Calculated properties

With r2SCAN+U, we obtain for Mn3Ti(PO4)4 in #6 an effective density of states for holes at T = 300 K of 1e+20 cm^-3, a VB1–VB2 splitting in the spin channel of the VBM of 1.23 eV and a separation of the valence-band edges of the two spin channels of 1.33 eV.
With r2SCAN, we obtain for RbHgF5 in #12 a modulus of elasticity in shear of 8.8 GPa, an E of 23.1 GPa, a Poisson's ratio σ of 0.32, a ρ_calc of 4.98 g cm⁻³, a B of 20.5 GPa and an A^U of 0.18.
With r2SCAN+rVV10, we obtain for Cs2CePd3S6 in #69 an energy above hull (E_hull) of 0.0 meV per atom, a cohesive energy of 4.35 eV/atom and a ρ_calc of 4.84 g cm⁻³.
With r2SCAN+rVV10, we obtain for CaCd5Cl12 in #12 an intralayer electron effective mass of 0.39 m_0, an electron density-of-states effective mass of 0.42 m_0, an effective density of states at the conduction band edge at 300 K of 6.8e+18 cm^-3, an energy of the next conduction band above the lowest one of 0.84 eV, a hole eff. mass of 6.4 m_0 and an in-plane hole effective mass of 7.1 m_0.
With r2SCAN, we obtain for WRh6Pt in #12 an imaginary part of the interband dielectric function at 3 eV of 23 and an imaginary part of the interband dielectric function at 5 eV of 6.0.
With r2SCAN, we obtain for ZrAgZnIn in Pmmm a 5s orbital population per In atom (occupied states) of 1.3, a mean energy of the filled indium 5s states measured from the Fermi level of -5.68 eV, a 5p orbital population per In atom (occupied states) of 2.6 and a mean energy of the filled indium 5p states measured from the Fermi level of -2.73 eV.
With r2SCAN+rVV10, we obtain for CrSnS3 in #11 a bulk modulus of 44 GPa.
Calculations on La2Rh3In5 in #36 with r2SCAN yield an E_f of -0.68 eV/atom.
With r2SCAN, we obtain for LaScGa2 in #38 a calculated Eg of 0.00 eV.
Calculations on CuNiCr2O8 in #12 with r2SCAN+U yield an electron density-of-states effective mass of 4.1 m_0, an effective density of states at the conduction band edge at 300 K of 2.1e+20 cm^-3, a separation between the lowest conduction band and the next one of the same spin of 0.98 eV, a hole eff. mass of 3.5 m_0, a hole DOS mass mdh of 4.0 m_0 and an effective density of states for holes at T = 300 K of 2e+20 cm^-3.
With r2SCAN+rVV10, we obtain for ZnIn2Se4 in P3m1 an effective density of states for holes at T = 300 K of 7.9e+19 cm^-3 and a ΔE(VB1–VB2) of 0.00 eV.
With r2SCAN+rVV10, we obtain for C8H4IMnO3 in P212121 a calculated direct band gap with SOC of 3.83 eV.
With r2SCAN, we obtain for Ba2ZnGe3 in #194 a worst-axis ρ0λ of 305 ×10⁻¹⁶ Ω m².
With r2SCAN, we obtain for Sr2Pd4Sn3Sb in P-4m2 a 4d-projected local density of states at the Fermi level per eV per strontium atom of 0.41, a 4d-projected local density of states at the Fermi level per eV per palladium atom of 0.25, a 5s-projected local density of states at the Fermi level per eV per tin atom of 0.063, a 5p-projected local density of states at the Fermi level per eV per tin atom of 0.58, a 5s-projected local density of states at the Fermi level per eV per antimony atom of 0.047 and a 5p-projected local density of states at the Fermi level per eV per antimony atom of 0.36.
With r2SCAN, we obtain for HfTiAu6 in C2/m an ωp of 3.67 eV, an rms electron group velocity at EF of 4.73 ×10⁵ m/s, a ρ0 × λ of 18.2 ×10⁻¹⁶ Ω m², an ωp,min of 2.90 eV, a max. plasma freq. of 4.32 eV and a ρλ along the most favorable axis of 13.0 ×10⁻¹⁶ Ω m².
With r2SCAN, we obtain for Fe5NiRh6 in #65 a mean Bader atomic volume of iron of 10.2 Å³, a mean Bader atomic volume of nickel of 11.0 Å³ and a mean Bader atomic volume of rhodium of 16.3 Å³.
Calculations on tetrafluoromethane (CF4) in #15 with r2SCAN+rVV10 yield a mean Bader atomic volume of carbon of 1.7 Å³ and a mean Bader atomic volume of fluorine of 14.5 Å³.
With r2SCAN, we obtain for ZrCu2Zn3 in #194 a 4d orbital population per Zr atom (occupied states) of 3.6, a mean energy of the filled zirconium 4d states measured from the Fermi level of -2.11 eV, a 3d orbital population per Cu atom (occupied states) of 9.7, a mean energy of the filled copper 3d states measured from the Fermi level of -3.44 eV, a 3d orbital population per Zn atom (occupied states) of 10 and a mean energy of the filled zinc 3d states measured from the Fermi level of -7.53 eV.
Calculations on CoCrWO6 in #102 with r2SCAN+U yield an E_f of -1.95 eV/atom.
Calculations on SrLaRh2Ga4 in #38 with r2SCAN yield an ωp of 3.88 eV, an rms electron group velocity at EF of 5.09 ×10⁵ m/s, a ρ0 × λ of 17.4 ×10⁻¹⁶ Ω m², an ωp,min of 3.44 eV, a max. plasma freq. of 4.28 eV and a ρλ along the most favorable axis of 14.9 ×10⁻¹⁶ Ω m².
With r2SCAN, we obtain for LiSrSbS3 in #14 a r2SCAN-calculated gap in the absence of spin-orbit effects of 2.06 eV.
Calculations on Lu2SnAt2 in #166 with r2SCAN+rVV10 yield a shortest Lu–Sn bond length of 2.97 Å and a shortest Lu–At bond length of 3.21 Å.
With r2SCAN, we obtain for Cs3NaIrO6 in #167 an E_f of -1.28 eV/atom.
Calculations on LaMg2GeN in Cmcm with r2SCAN yield an unscreened free-carrier plasma energy ħω_p of 1.59 eV, a lowest principal unscreened plasma frequency of 0.41 eV, a lowest plasmon frequency of 13.49 eV, an αs (opaque sample) of 60 %, a light transmittance τv of a 10 nm layer of 29 % and a spectral width of the hyperbolic regime of 0.24 eV.
Calculations on KCr3(SO4)2(OH)6 in R-3m with r2SCAN+U yield a Curie–Weiss temperature of -19 K. When it is measured, the Curie-Weiss temperature is -54 K (jarosite).
Calculations on MnAu8Zn2 in #12 with r2SCAN yield a Bader partial charge averaged over Mn sites of 1.09 e, a Bader partial charge averaged over Au sites of -0.31 e and a Bader partial charge averaged over Zn sites of 0.68 e.
With r2SCAN+rVV10, we obtain for KBN2H6 in P21 a modulus of elasticity in shear of 10.2 GPa, an E of 25.7 GPa, a Poisson's ratio σ of 0.26, a ρ_calc of 1.53 g cm⁻³, a B of 16.3 GPa and an A^U of 1.6.
Calculations on YPd4In2Ga in #166 with r2SCAN yield a shortest Pd–Ga bond length of 2.49 Å, a shortest Pd–In bond length of 2.73 Å and a shortest Y–Pd bond length of 2.99 Å.
Calculations on La2RhIr3 in #166 with r2SCAN yield a calculated Eg^SOC of 0.00 eV.
Calculations on BaSr2Zn2 in #127 with r2SCAN yield a Bader partial charge averaged over Ba sites of 0.44 e, a Bader partial charge averaged over Sr sites of 1.18 e and a Bader partial charge averaged over Zn sites of -1.40 e.
With r2SCAN, we obtain for V4RuRh4 in I4/mmm an E_f of -0.32 eV/atom.
Calculations on the 119Sn Mössbauer spectrum of SrAlSn2 in #11 with r2SCAN yield an average Mössbauer isomer shift (IS) referenced to CaSnO3 or SnO2 of 2.14 mm/s.